Computed values

Q: What does r2SCAN ΔSCF on r2SCAN+rVV10 geometries give for a surface Hf atom (bonded to 6 O, and to O of the adsorbate; 3.0 Å below the adsorbate-free surface's top heavy atom) beside intact adsorbed H2O on a-HfO₂ (6.7 OH/nm²) (adsorbate coverage of 0.84 per nm²) (remark: its lab check passed, but had no case like this; one small patch, and a learned potential made the glass; less sure for a transition metal in a compound)?
A: The core-level Hf 4f7/2 binding-energy shift (relative to the substrate's own line) is 0.38 eV, the initial-state part of the Hf 4f7/2 shift (relative to the substrate's own line) is 0.20 eV and the final-state (screening) part of the Hf 4f7/2 shift (relative to the substrate's own line) is 0.18 eV.